Simulation summary

HSE06 predicts that C on Cl's site in free-standing monolayer ZrNCl (β) (remark: such sites, shapes and spins missed their lab check) has a total spin magnetisation (q = +2) of 1 μB, a minimum C–N distance for defect charge +2 of 1.24 Å, a C Bader charge, charge state +2 of 0.38 e, a total spin magnetisation (q = +1) of 0.0 μB, a minimum C–N distance for defect charge +1 of 1.31 Å and a C Bader charge, charge state +1 of -0.02 e.
HSE06 predicts that substitutional Si at the C site near the interface between SiO2 and the polar faces of 4H-SiC (1.1 Å into the 4H-SiC from interface 1, the Si face, (0001), of 4H-SiC against SiO2, at a site bonded to 4 Si) (remark: one site in one model) has a net magnetic moment (spin only) in charge state +1 of 1 μB, a shortest bond distance from the Si atom, to a neighboring Si, charge state +1 of 2.195 Å, an atomic charge of Si in the intrinsic atomic orbital basis, charge state +1 of -0.15 e and a Hirshfeld spin population of the most spin-polarized atom, Si, charge state +1 of 0.26 μB.
r2SCAN predicts that a single Cu interstitial in amorphous SiOₓ, x = 1.75 (charge +1, mean over cells) (remark: the glass is a bond-switching model) has a net spin moment at the initial site of the migration path of 0 μB, a nearest-neighbor distance of Cu in the initial state of migration of 1.96 Å and a strain energy of the amorphous host at the initial state of the hop of 0.50 eV.
HSE06 gives Re_Mo+V_Te defect complex in free-standing 2H-MoTe2 single layer (remark: may be a broken-symmetry spin state; such sites, shapes and spins missed their lab check) a total spin magnetisation (q = 0) of 1 μB.
r2SCAN gives an interstitial metal impurity, Au, in hydrogenated amorphous Si with 10 at.% H (charge -1, mean over cells' lowest sites) (remark: a learned potential made the glass) a N↑ − N↓ of 0 μB.
HSE06 gives Au on W's site in free-standing monolayer 2H-WSe2 (remark: the spin is unsure; may be a broken-symmetry spin state; such sites, shapes and spins missed their lab check) a total spin magnetisation (q = +1) of 0.0 μB.
HSE06 gives V_O with added H near the a-Al2O3/a-InGa3Zn2O8 interface (5.2 Å into the amorphous Al2O3 from interface 1) (remark: one site in one model) a net magnetic moment (spin only) in charge state +1 of 0.00 μB, a shortest interatomic distance from the H atom to a bonded neighbour, Al, charge state +1 of 1.673 Å and an atomic charge of H in the intrinsic atomic orbital basis, charge state +1 of -0.24 e.
HSE06 gives Sb substitutional at the Sn site of freestanding single-layer SnO (remark: such sites, shapes and spins missed their lab check) a total spin magnetisation (q = +1) of 0.0 μB, a minimum Sb–O distance for defect charge +1 of 2.01 Å, a Sb Bader charge, charge state +1 of 1.91 e, a total spin magnetisation (q = 0) of 1 μB, a minimum Sb–O distance for defect charge 0 of 2.04 Å and a Sb Bader charge, charge state 0 of 1.32 e.